First-principles data

formula & symmetry & system & functional & remark & result \\
\hline
Br2 Cr1 H4 O2 & C2/m, no. 12 & - & PBEsol+U & - & maximum spin magnetic moment on a single atom 3.833 μB \\
GdCuO2 & P63/mmc & -3% biaxial strain in the (0001) plane, other dimensions held & DFT-HSE06 & - & maximum spin magnetic moment on a single atom 6.921 μB; energy relative to the unstrained structure 24.11 meV atom⁻¹; mean in-plane stress σ∥ (positive = tensile) -8.507 GPa \\
ScVO2Br2 & Pmm2 & - & PBEsol+SOC & - & maximum spin magnetic moment on a single atom 1.866 μB; maximum on-site orbital magnetic moment (absolute value) 0.054 μB \\
K2FeGeTe4 & I-42m & -0.5% uniaxial strain along [001] & DFT-HSE06 & doubtful: the cell isn't fully relaxed & maximum spin magnetic moment on a single atom 3.574 μB; energy relative to the unstrained structure -0.054 meV atom⁻¹; uniaxial stress (+ tensile, − compressive) -0.190 GPa \\
Sr2K2NiO2Se2 & I4/mmm & - & DFT-PBEsol & doubtful & maximum spin magnetic moment on a single atom 0.972 μB \\
Ag2FeSnS4 & Fmm2 & - & DFT (LDA) & - & maximum spin magnetic moment on a single atom 3.108 μB \\
Ba2 F2 O1 Se2 V2 & I4/mmm, no. 139 & - & DFT-r2SCAN & not the ground state & maximum spin magnetic moment on a single atom 2.355 μB \\
cubic CsVF3 & - & - & DFT-r2SCAN & - & maximum spin magnetic moment on a single atom 2.463 μB \\